First-principles data

Calculations on a (2 0 -3)-oriented Y$_{4}$Mg$_{4}$ON$_{2}$Se$_{5}$BrF surface (space group P-1) with r2SCAN meta-GGA yield an E$_{ad}$ (intact H$_{2}$, r2SCAN) of -0.13 eV.
With r2SCAN meta-GGA, we obtain for a (0 0 1)-oriented La$_{3}$Sb$_{2}$Se$_{3}$ surface (space group P4/nmm) an E$_{ad}$ (intact H$_{2}$, r2SCAN) of -0.11 eV.
With r2SCAN meta-GGA, we obtain for the (100) surface of CoTi7N8 (space group Fm-3m) an E$_{ad}$ (intact H$_{2}$, r2SCAN) of -0.07 eV.